Crystal	Symmetry	System	Method	Remark	Result
amorphous GaZnO_x (Ga/Zn = 1/1)	-	Ga atom (bonded to 4 O; 3.67 Å from the defect) at an O vacancy holding two H (charge 0; as two H on metals; the missing O was bonded to 2 Ga and 1 Zn; nearest metals Ga at 1.7 Å, Ga at 2.9 Å, Ga at 3.1 Å, Zn at 3.6 Å and Ga at 3.7 Å)	r²SCAN	not checked against measurements; a learned potential made the glass; includes a lasting rearrangement of the glass; with the core hole its sign may differ	initial-state Ga 1s core-level shift (CLS) from the mean Ga binding energy in the defect-free film -0.12 eV; initial-state Ga 1s core-level shift (CLS) from the same atom's binding energy in the pristine structure 0.12 eV
one He atom on defective freestanding ML 1H-MoTe2 (single Te vacancy in the top plane)	-	-	transition-state theory on rev-vdW-DF2 on r2SCAN+rVV10 geometries	not checked against measurements; rough, by a factor of ten or more; no tunnelling	log10 k (through-sheet barrier-crossing rate k in s⁻¹ per opening, from gas at 1 bar, 25 °C) -59.9; log10 k (through-sheet barrier-crossing rate k in s⁻¹ per opening, from gas at 1 bar, 400 °C) -22.8
gas-phase protolysis RhCp(CO)2 + CH3C(O)OH → Rh(CH3C(O)O)(CO)2 + CpH	-	-	PBE0-D3(BJ)//ωB97X-D3(BJ)	the same calculation in ωB97M-V missed its lab check on activation energies; part of the path wasn't followed, so the barrier may be higher	enthalpy barrier at 298 K with respect to the free reactants on the singlet potential energy surface 82.1 kJ mol⁻¹
P-doped anatase TiO2 (4 P on Ti sites and 1 Ti vacancy per 12 formula units)	-	stress-free P1 structure, lowest-energy arrangement identified	r2SCAN+rVV10	not checked against measurements; the anatase cell is partly reconstructed	average Ti bond length 1.916 Å; shortest bond distance involving titanium 1.755 Å; effective co-ordination number of titanium 5.2; max. Ti displacement from ideal site 0.98 Å; average P bond length 1.534 Å; shortest bond distance involving phosphorus 1.495 Å
baddeleyite (ZrO2)	-	(Sr_Zr–V_O) defect complex, charge +1, spin 1/2, on the O site with 3 Zr at a mean 2.09 Å, about C1 symmetry, nucleus: Zr with 7 O at 2.04 to 2.19 Å, 2.17 Å from the atom with the most spin	r2SCAN on HSE06 geometries	this charge is never the stable one; the isotropic part lacks core polarization; in a test radical the isotropic part was over 25% off the all-electron value	⁹¹Zr anisotropic hyperfine coupling constant b (A∥ = a + 2b) -0.71 MHz
amorphous In-Ga-Zn oxide (In:Ga:Zn = 4:2:3)	-	O atom (neighbours Zn at 1.88 Å (which has 3 O), Zn at 1.97 Å (4 O), In at 2.00 Å (4 O); 2.32 Å from the defect) at an O vacancy holding one H (charge 0; as H on metal; the missing O was bonded to 2 In and 1 Zn; nearest metals Zn at 1.9 Å, In at 1.9 Å, In at 2.9 Å, In at 2.9 Å and Ga at 3.2 Å)	LAK on r2SCAN geometries	a learned potential made the glass; this form is never the stable one in HSE06	l = 0 component of the spin population in the atom's PAW augmentation sphere 0.002 electrons; n_p↑ − n_p↓ within the atomic PAW sphere 0.053 electrons
amorphous Ga-Zn oxide (Ga:Zn = 5:1)	-	O atom (bonded to 4 Ga; 3.04 Å from the defect) at an O vacancy holding one H (charge -1; as H on metal; the missing O was bonded to 2 Ga and 1 Zn; nearest metals Ga at 1.4 Å, Ga at 1.8 Å, Zn at 2.8 Å, Ga at 3.2 Å and Ga at 3.3 Å)	HSE06 on r2SCAN geometries	such values missed their lab check; a learned potential made the glass; metals trap two of the electrons	¹⁷O QCC (C_Q) 2.43 MHz
gaseous Al(OMe)	-	name: methoxoaluminium	binary-encounter-Bethe (BEB) theory on G0W0 levels//ωB97X-D3(BJ)	not checked against measurements	electron-impact total ionization cross section (TICS) at 10 eV 0.329 Å²; electron-impact total ionization cross section (TICS) at 12 eV 1.06 Å²; electron-impact total ionization cross section (TICS) at 15 eV 2.22 Å²; electron-impact total ionization cross section (TICS) at 20 eV 4.08 Å²; electron-impact total ionization cross section (TICS) at 30 eV 6.45 Å²; electron-impact total ionization cross section (TICS) at 50 eV 8.12 Å²
otherwise H-covered Si(001)-2×1, with its top layer of Ge	-	band of the wag of SiH2 bonded to two Ge (one mode per cell) at the reacting site before the step SiH2* → Si* + H2(g) (bridging the two atoms of one dimer (Ge and Ge)), simulation cell of 2.4 nm²	r2SCAN+rVV10	not checked against measurements	IR band intensity per simulation cell (electric field along the surface normal) 0.0 km/mol
amorphous Ga-Zn oxide (Ga:Zn = 1:5)	-	H atom (of a hydroxyl; nearest O at 0.980 and 1.84 Å; its O has Zn at 2.01 Å (which has 4 O), Zn at 2.03 Å (3 O), Zn at 2.06 Å (4 O)) at interstitial H (charge -1; as a hydroxyl; nearest metals Zn at 2.4 Å, Zn at 2.5 Å, Zn at 2.5 Å, Zn at 2.6 Å and Ga at 2.8 Å)	LAK on r2SCAN geometries	such values missed their lab check, which had only other elements; a learned potential made the glass; metals trap two of the electrons, and in HSE06 such forms are almost never as stable as charge +1; includes a lasting rearrangement of the glass	²H quadrupole coupling C_Q (eQV_zz/h) 0.245 MHz; asymmetry parameter of the nuclear quadrupole interaction 0.01
gas-phase reaction Pt(CH3)2(CO)2 + HI → Pt(CH3)I(CO)2 + CH4	-	-	ωB97M-V//ωB97X-D3(BJ)	this method missed its lab check on activation energies	enthalpy barrier at 298 K with respect to the free reactants on the singlet potential energy surface 64.4 kJ mol⁻¹
a Ga vacancy near the interface of Si3N4 on the polar faces of Al0.25Ga0.75N	-	3.2 Å into the Al0.25Ga0.75N from interface 1, the metal face, (0001), of Al0.25Ga0.75N against Si3N4, at a site bonded to 4 N	r²SCAN	one site in one model; shallow levels aren't counted; the defect moves or rebonds away from this site	stable charge state at the VBM of Al0.25Ga0.75N 3 e; stable charge state for the Fermi level at the Al0.25Ga0.75N conduction band minimum -3 e
a-Hf0.5Zr0.5O2/a-SiO2 stack	-	Hf atom (bonded to 6 O at 2.02 to 2.22 Å and 1 H at 2.20 Å; bonded to the added H; 3.4 Å into the amorphous Hf0.5Zr0.5O2 from the interface) at interstitial H (charge -2; spin moment 1 μB; 4.5 Å into the amorphous Hf0.5Zr0.5O2 from the interface) in a stack	HSE06 ΔSCF	atoms' shifts narrowly missed their lab check; one small model of the interface; the mean of any spin-split line; includes a wider rearrangement of the stack; includes a move of the unpaired electrons, which photoemission may not show; the frozen core made Hf's shifts 21% too large in test molecules	ΔBE(Hf 4f) vs. the interior mean of defect-free amorphous Hf0.5Zr0.5O2 -1.16 eV
F at the Σ13 (431)[-111] symmetric tilt grain boundary in fcc Cu	-	substituting on the most open Cu site, one solute atom per 0.98 nm²	r²SCAN	this method missed its lab check	impurity segregation energy with respect to the substitutional position in bulk Cu (negative = attractive) -0.64 eV
amorphous GeS2	-	one CO2 molecule, at one cell's bottleneck, centred 2.67 Å from the nearest atom of the undisturbed glass, closest contact C to S 2.88 Å	r2SCAN+rVV10	not checked against measurements; a learned potential made the glass	E_TS − E_gas for permeation (TS: highest point of the easiest path through the glass, gas: free-gas reference state) 0.28 eV; energy barrier for diffusion along the easiest path through the glass (highest point minus lowest-energy site) 0.58 eV; zero-point energy (ZPE) correction to the energy barrier for permeation 0.03 eV
bare Ru(0001) surface	-	band of the torsion of CH3 bonded to three Ru (2 modes per cell) at the reacting site before the step AlMe2* → AlMe* + Me* (earlier: AlMe3 monomer dissociates at its bond to Me), simulation cell of 1.0 nm²	PBEsol	such values missed their lab check in r2SCAN+rVV10; one Me had left the Al atom beforehand, which the equation doesn't show; other bonds also changed, which the equation doesn't show	intensity-weighted ⟨ν̃_harm⟩ 495 1/cm
tetragonal (P42/nmc) HfO2:La,F with La at a cation-site fraction of 12.5% and F at an anion-site fraction of 6.25%	-	zero pressure, one Hf28La4O60F4 SQS	PBEsol	the same calculation in r2SCAN+rVV10 missed its lab check; the tetragonal cell is distorted, and is tetragonal only on average	mean strain-clamped static permittivity, electronic plus ionic 29.1; lowest eigenvalue of the clamped static dielectric tensor 26.9; intermediate principal clamped static permittivity ε^S 28.6; largest eigenvalue of the static dielectric tensor at fixed strain 31.9
hydrogen transfer from adsorbed SiH3 to the Si-terminated HfSi(210) surface (b < c < a setting) to form adsorbed SiH2	-	-	optB88-vdW//rev-vdW-DF2	the same calculation in rev-vdW-DF2 missed its lab check	E_a from the adsorbed reactant 0.26 eV
O interstitial near the Al2O3/Al0.25Ga0.75N(0001) interface	-	0.9 Å into the amorphous Al2O3 from interface 1, the Ga face, (0001), of Al0.25Ga0.75N against Al2O3, bonded to 3 Al at charge +1, bonded to 3 Al at charge -2	HISS	one site in one model; the defect moves or rebonds away from this site; the same calculation in HSE06 missed its lab check	E(0/-2) − E_V, with E_V of Al0.25Ga0.75N 2.27 eV
polar o-phase (Pca21) Hf0.5Zr0.5O2 (001) layer between two grounded Si-terminated CoSi2 (001) contacts	-	8 cation planes thick, ordered alloy, fluorite-type CoSi2 strained to fit the film, abrupt single-domain model, polarization counted from cubic fluorite, with 1/2 O added and 1/2 H added for each outermost cation at its top interface, at the bottom electrode	PBEsol on r2SCAN+rVV10 geometries	the same calculation in r2SCAN+rVV10 missed its lab check; the electrode is strained by up to 5.1%; an electrode reconstructed; electrons in the film probably pin an interface's barrier; includes any change in the interface's bonding	n-type SBH difference between polarization states (away from minus toward the electrode) -0.21 eV
β-Si3N4	#176	(Mg_Si–Si_N) defect complex, charge +3, on the N site with 3 Si at 1.73 to 1.74 Å, atom: N with 4 Si at 1.84 to 1.90 Å, 4.5 Å from the defect	r²SCAN	the vacancy's electrons may be shared out unevenly	net Bader charge on N in the ground state -2.34 e; change in N Bader charge relative to the perfect crystal -0.03 e
Co	#194	self-supporting film (orientation (0001), thickness 0.79 nm), thickness: 4 atomic layers, top-side adsorbate: ordered F at 9.6 atoms/nm², temperature: 300 K, transport direction: [11-20]	PBEsol	not checked against measurements; a lower magnetic state may have been missed	ballistic conductance per unit width G/W 9.77 G₀/nm; Sharvin conductance per unit cross section G_Sh/A 0.955 ×10¹⁵ S/m²; ballistic conductance per unit area normalised by its bulk value 0.856; relative conductivity σ/σ_bulk (constant-τ approximation, same τ for both) 0.748; majority-spin ballistic conductance fraction G_maj/(G_maj + G_min) 42 %; ballistic conductance relative to the clean film along the same crystal direction 0.771
a-In–Ga–Zn–O with cation ratio In:Ga:Zn = 5:1:3	-	O atom (neighbours Ga at 1.79 Å (which has 3 O), In at 2.04 Å (4 O), Zn at 2.09 Å (3 O); 1.66 Å from the defect) at an O vacancy holding one H (charge 0; as H on metal; the missing O was bonded to 1 Ga and 2 Zn; nearest metals Zn at 1.6 Å, Zn at 2.0 Å, Ga at 2.3 Å, In at 3.1 Å and Ga at 3.4 Å)	HSE06 on r2SCAN geometries	a learned potential made the glass; it may ionize in a larger cell; this form is never the stable one in HSE06	l = 0 component of the spin population in the atom's PAW augmentation sphere 0.008 electrons; n_p↑ − n_p↓ within the atomic PAW sphere 0.060 electrons
α-AlF3(01-12) with one added AlF3 unit	-	ligand transfer F* + Zn(acac)2 → acac* + ZnF(acac), which hands acac to the added Al atom (originally bonded to 5 F), 1.92 nm² cell	rev-vdW-DF2//r2SCAN+rVV10	not checked against measurements	pre-reaction adsorption energy, negative for a bound state -1.85 eV; energy change of reaction at infinite separation of reactants and products, using the lowest-energy form of the surface found -0.22 eV
amorphous GaZnO_x (Ga/Zn = 1/2)	-	Ga atom (with a share of the trapped electrons; neighbours O at 1.88, 1.90 and 1.91 Å; nearest metal Zn at 2.42 Å; 4.68 Å from the defect) at interstitial H (charge -1; as a hydroxyl; nearest metals Ga at 2.5 Å, Zn at 2.6 Å, Zn at 2.7 Å, Zn at 2.8 Å and Ga at 2.8 Å)	HSE06 ΔSCF on r2SCAN geometries	not checked against measurements; a learned potential made the glass; metals trap two of the electrons, and in HSE06 such forms are almost never as stable as charge +1; without the cell's charged background, about 0.2 eV higher per unit of positive charge	XPS chemical shift ΔE_b of the Ga 2p level relative to its mean in the defect-free film -0.57 eV
heavily lead-doped InAs (F-43m, 1.1×10²¹ dopant atoms/cm³ on 6.25% of the indium sites)	-	periodic doping, neutral charge state, lattice vectors held at pristine r2SCAN+rVV10 values, SOC off	r²SCAN	not checked against measurements; the doped cell's gap is inverted; its carriers are neither clearly free nor bound	doping-induced valence band edge shift (aligned at the host cores) -0.025 eV; retained spectral weight at the valence band maximum (VBM) 99 %; Pb character at the top of the valence band 1.3 %; VBM spin splitting (minority − majority) 0.019 eV; host-core-aligned shift of the conduction band minimum (CBM) with doping -0.228 eV; spectral weight retained by the conduction band edge 89 %
a Ge vacancy near the interface of HfO2 on Ge(001)	-	4.7 Å into the Ge from interface 1, the upper (001) face of Ge against HfO2, at a site bonded to 4 Ge	HSE06	one site in one model	M_tot (spin) for charge state 0 0.00 μB; R_min(Ge-Ge) across the vacancy (charge 0) 3.19 Å
amorphous Ga2O3 (a-Ga2O3)	-	Ga atom (neighbours O at 1.91, 1.91, 1.96 and 2.01 Å; H at 1.57 Å; nearest metal Ga at 2.77 Å; 1.57 Å from the defect) at an O vacancy with one H 2.1 Å away (charge -1; as H on metal; the missing O was bonded to 3 Ga; the metals nearest to the vacant site are Ga at 1.4 Å, Ga at 1.6 Å, Ga at 2.2 Å, Ga at 3.2 Å and Ga at 3.6 Å)	r²SCAN	not checked against measurements; a learned potential made the glass; metals trap two of the electrons; without the cell's charged background, about 0.2 eV higher per unit of positive charge; with the core hole its sign may differ	initial-state Ga 1s core-level shift (CLS) from the mean Ga binding energy in the defect-free film -0.18 eV; initial-state Ga 1s core-level shift (CLS) from the same atom's binding energy in the pristine structure -0.26 eV
Zn diffusion along the Σ5 (210)[001] symmetric tilt grain boundary in fcc Ir	-	-	PBEsol	the same calculation in r2SCAN missed its lab check	migration energy of the Zn–vacancy pair on Ir sites along [001] 1.60 eV; migration energy of the Zn–vacancy pair on Ir sites along [1-20] 2.12 eV; diffusion barrier of the Zn interstitial or interstitialcy along [001] 1.69 eV; diffusion barrier of the Zn interstitial or interstitialcy along [1-20] 2.45 eV
GaSb	#216	substitutional Zn on the Ga site at the Sb-core 90° Shockley partial, Burgers vector 1/6⟨112⟩, line along ⟨110⟩, glide plane (111), core structure: glide set, with the double-period reconstruction, one defect per 17.3 Å of line	HSE06 on r2SCAN geometries	the same calculation in r2SCAN missed its lab check in Si; includes the potential of a charged line, which depends on the cell; an electronic state is unsure	defect–dislocation binding energy for q = -1, positive for attraction 0.45 eV
the gas-phase reaction Mo(N(CH3)2)4 + SiH(NH2)3 → MoH(N(CH3)2)3 + Si(NH2)3(N(CH3)2)	-	second reactant: a molecular model of a hydride on nitride; surface modeled: silicon nitride	ωB97M-V//ωB97X-D3(BJ)	not checked against measurements	ΔH_rxn at 298 K 6.3 kJ mol⁻¹; ΔG_r at 1 bar and 100 °C -6.1 kJ mol⁻¹; ΔG_r at 1 bar and 200 °C -9.4 kJ mol⁻¹; ΔG_r at 1 bar and 300 °C -12.7 kJ mol⁻¹; ΔG_r at 1 bar and 400 °C -16.0 kJ mol⁻¹
interstitial C near the SiO2/4H-SiC interfaces on both polar faces (model 3)	-	0.9 Å into the amorphous SiO2 from interface 1, the Si face, (0001), of 4H-SiC against SiO2, bonded to 1 C + 1 H at charge +2, bonded to 1 C + 1 H + 1 Si at charge -2	HSE06	one site in one model; one charge is only metastable; the defect moves or rebonds away from this site; this method missed its lab check	0/-1 CTL referenced to the 4H-SiC VBM 3.47 eV; 0/-1 charge-transition level with respect to the 4H-SiC CBM, positive below it -0.33 eV; (0/-1) charge transition level above the VBM of amorphous SiO2 6.02 eV; conduction band minimum of amorphous SiO2 minus the (0/-1) charge transition level 1.46 eV; -1/-2 CTL referenced to the 4H-SiC VBM 3.81 eV; -1/-2 charge-transition level with respect to the 4H-SiC CBM, positive below it -0.68 eV